DFT results

| compound | symmetry | system | theory | result |
|---|---|---|---|---|
| YGeCl5 | C2/m | - | r2SCAN+D4 | density 2.65 g/cm³; energy above competing phases 58 meV/atom |
| Mg2BaSi2 | I4/mmm | (001) surface plane | DFT-r2SCAN | work function 2.45 eV |